{"formula": "a-InGaZnO₄ at a low density of 5.53 g/cm³", "case": "O atom (bonded to 2 In and 2 Zn; 2.51 Å from the defect) at interstitial H (charge -1; as H on metal; nearest metals Zn at 1.7 Å, In at 1.9 Å, Zn at 3.0 Å, Ga at 3.3 Å and Ga at 3.5 Å)", "xc": "r2SCAN", "remark": "such values missed their lab check; a learned potential made the glass; usually not the lowest form at this charge", "¹⁷O quadrupole coupling constant (C_Q) [MHz]": -2.36, "electric-field-gradient (EFG) asymmetry η": 0.59}
{"formula": "a-SiO₂ (4.1 OH/nm²)", "case": "C atom (in C7H20NSi, which has no bond to the surface; bonded to 2 H, N and C; one of 2 alike) of reacted SiMe3(NEt2) (turned into C7H20NSi (with H from the slab, with no bond to the surface)), θ = 0.69 nm⁻²", "xc": "r2SCAN+rVV10", "remark": "one small patch, and a learned potential made the glass; the surface is metastable, as it has a lower form; other products may be lower", "bond length d(C-H) [Å]": 1.09, "bond length d(C-N) [Å]": 1.50, "d_C-C [Å]": 1.52, "perpendicular height above the outermost heavy atom of the adsorbate-free substrate [Å]": 2.0}